DFT results

underdense amorphous InGaZnO₄ of density 5.53 g/cm³, O atom (bonded to 1 In and 2 Ga at 1.86 to 2.13 Å), defect-free, quenched sample 4 by HSE06 on r2SCAN geometries (remark: such values missed their lab check; a learned potential made the glass) → nuclear quadrupole coupling constant C_Q of ¹⁷O 6.62 MHz